Simulation summary

MoCrGaC (P-3m1, trigonal) | AM05 | density of states within about 0.2 eV of the Fermi level: 0.773 states/eV per atom
CaLa2Zn6 (P6/mmm), -1.5% uniaxial strain along [0001] | mBEEF | density of states within about 0.2 eV of the Fermi level: 0.688 states/eV per atom
La2Pd4Ga3Si (P-4m2, tetragonal) | r²SCAN+SOC (remark: doubtful) | density of states within about 0.2 eV of the Fermi level: 0.524 states/eV per atom
Sc2Ti6N (Fm-3m), -3% uniaxial strain along [001] | MS-B86bl | density of states within about 0.2 eV of the Fermi level: 1.239 states/eV per atom
Pb3HgTe4 (P4/mmm, tetragonal), under an applied pressure of 8 GPa | LDA (remark: doubtful: the average over energy may be far from the value at the Fermi level itself, and can even change the other way) | density of states within about 0.2 eV of the Fermi level: 0.253 states/eV per atom
ordered Mg0.25Zn0.75Pt (I4/mmm, tetragonal) | PBEsol | density of states within about 0.2 eV of the Fermi level: 0.227 states/eV per atom
WPd2NiGe2 (P-4m2, tetragonal), under an applied pressure of 3 GPa | PBEsol | density of states within about 0.2 eV of the Fermi level: 1.017 states/eV per atom
Hf2NbS5Te (Cm), -1.5% uniaxial strain along [100] | r²SCAN+D3(BJ) | density of states within about 0.2 eV of the Fermi level: 0.353 states/eV per atom | energy relative to the unstrained cell: 2.195 meV/atom | uniaxial stress, positive in tension: -1.986 GPa
ditungsten trinitride (W2N3) (P6_3/mmc, hexagonal), +3.6% uniaxial deformation along [0001], cell otherwise fixed | rVV10 | density of states within about 0.2 eV of the Fermi level: 0.409 states/eV per atom | energy relative to the unstrained cell: 3.940 meV/atom | uniaxial stress, positive in tension: 2.616 GPa
RuAl3 (P6_3/mmc, hexagonal), (11-20) in-plane biaxial strain of +2% | r²SCAN+rVV10 (remark: doubtful: the average over energy may be far from the value at the Fermi level itself, and can even change the other way) | density of states within about 0.2 eV of the Fermi level: 0.240 states/eV per atom
MnAu5Ag2 (I4/mmm, tetragonal) | HSE06 | density of states within about 0.2 eV of the Fermi level: 0.238 states/eV per atom | spin polarisation near the Fermi level: 2.94 % | largest spin moment on one atom: 4.542 μB
PtAgRu6 (P2/m, monoclinic) | MS0 | density of states within about 0.2 eV of the Fermi level: 0.872 states/eV per atom
NiCu2Sn4 (R-3m, rhombohedral), (0001) in-plane biaxial strain of -4.5% | MS0 | density of states within about 0.2 eV of the Fermi level: 0.393 states/eV per atom
ZrNb3FeN5 (Imm2, orthorhombic) | r²SCAN | density of states within about 0.2 eV of the Fermi level: 0.350 states/eV per atom | spin polarisation near the Fermi level: -14.03 % | largest spin moment on one atom: 3.092 μB
Ru2NiAl2 (I4mm, tetragonal), ε_[001] = +2.4%, uniaxial | PBEsol | density of states within about 0.2 eV of the Fermi level: 1.129 states/eV per atom | energy relative to the unstrained cell: 3.455 meV/atom | uniaxial stress, positive in tension: 3.401 GPa
Ti2Ag3 (I4/mmm, tetragonal), under an applied pressure of 15 GPa | PBEsol | density of states within about 0.2 eV of the Fermi level: 0.954 states/eV per atom | spin polarisation near the Fermi level: -8.56 % | largest spin moment on one atom: 0.418 μB
Ni3AuCu2Sn2 (Amm2, orthorhombic) | r²SCAN | density of states within about 0.2 eV of the Fermi level: 0.530 states/eV per atom
CoPt7 (Fm-3m, cubic), (001) in-plane biaxial strain of +2% | r²SCAN (remark: doubtful) | density of states within about 0.2 eV of the Fermi level: 0.979 states/eV per atom
tungsten phosphide (WP) (P6_3/mmc, hexagonal) | MS2 | density of states within about 0.2 eV of the Fermi level: 0.788 states/eV per atom
TiPt2Se3Te3 (P3m1, trigonal) | HSE06+D3(BJ) | density of states within about 0.2 eV of the Fermi level: 0.186 states/eV per atom
LaLi3Al2 (P6/mmm, hexagonal), ε_[11-20] = +1%, uniaxial | revTPSS (remark: doubtful: the cells may differ in a second way, such as a distortion that only some of them made, so their differences needn't come from the stated change) | density of states within about 0.2 eV of the Fermi level: 0.693 states/eV per atom
FeIr3 (I4/mmm, tetragonal) | LDA+SOC | density of states within about 0.2 eV of the Fermi level: 1.280 states/eV per atom | largest spin moment on one atom: 2.039 μB | largest orbital moment on one atom, in size: 0.098 μB
CaZn3In (I4mm, tetragonal), (100) in-plane biaxial strain of +2% | r²SCAN-L | density of states within about 0.2 eV of the Fermi level: 0.436 states/eV per atom
TiPt2S2Se4 (P3m1, trigonal), under an applied pressure of 0.5 GPa | r²SCAN+rVV10 | density of states within about 0.2 eV of the Fermi level: 0.219 states/eV per atom | shear modulus (Hill average): 29.58 GPa | Young's modulus (Hill average): 73.63 GPa | elastic constant C11: 160.5 GPa | elastic constant C12: 51.22 GPa | elastic constant C13: 26.47 GPa